First-principles data

Formula; Symmetry; Case; Method; Remark; Effective mass of electrons [m_0]
rhombohedral LuBiC3N6; R3; +2% biaxial strain in the (0001) plane; DFT (PBEsol); -; 1.21
monoclinic Tl2SnF2Cl4; C2/m; -; vdW-DF-cx; -; 0.83
monoclinic Sr2CPNIBr; Pm; -; r2SCAN meta-GGA; -; 1.42
CdI2-type HfSe2; -; +3% uniaxial strain along [1-100]; HSE06+D3; -; 0.46
MgBe3Se4; P-43m; -; TASK; -; 0.40
RbCl2; I4/mmm; +1.5% biaxial strain in the (110) plane; r2SCAN meta-GGA; -; 1.54
tetragonal MgNa2SnTe4; I-4; -; MGGAC; -; 0.66
C6H6Se4; P21; at 2 GPa; r2SCAN+D3(BJ); -; 2.25
rhombohedral LaFI2; R3m; -; r2SCAN meta-GGA; -; 1.27
h-BN; P6_3/mmc; -3% biaxial strain in the (0001) plane; GFN1-xTB (tight binding); -; 0.70
tetragonal Na2AlH5; P4/mmm; -; AM05; -; 0.44
C8H6N2O2S4; P-1; at 0.5 GPa; r2SCAN+D3(BJ); -; 0.91
rhombohedral SiCl3; R-3; -; HSE06+D3; -; 1.63
monoclinic C2N4O4S3; C2/c; at 1.5 GPa; SCAN+rVV10; -; 2.60
Si5H10N2Te2; C2/c; at 6 GPa; rVV10; -; 0.87
CaAl2S4; I422; -0.8% uniaxial strain along [100]; TASK; -; 0.54
hexagonal CsBrCl2; P6_3/mmc; +3% biaxial strain in the (0001) plane; r2SCAN meta-GGA; -; 2.69
CsLaSn2O6; P4/mmm; -1.5% uniaxial strain along [001], other dimensions held; r2SCAN+rVV10; -; 0.22
monoclinic ordered LiGaSe1.5Te0.5; C2; -; PBEsol+D3(BJ); -; 0.23
alpha-Bi2O3; P2_1/c; +2% uniaxial strain along [100], other dimensions held; r2SCAN meta-GGA; -; 0.86
rhombohedral LiScSn2O6; R3; -; DFT-LDA; -; 0.42
monoclinic C2H12Ga2N2; P2_1/c; +2.25% shear strain between [001] and [010]; rVV10; -; 1.00
hexagonal CuCN; P6mm; +2.4% biaxial strain in the (11-20) plane, other dimensions held; r2SCAN meta-GGA; doubtful; 0.38
monoclinic ordered Mo0.75W0.25O3; Cm; +3% biaxial strain in the (001) plane, other dimensions held; SOGGA11; doubtful; 1.34